Simulation summary

crystal; space group; method; volume [Å³ per atom]
Si₂Te₂SeS; #5; r2SCAN+rVV10; 29.0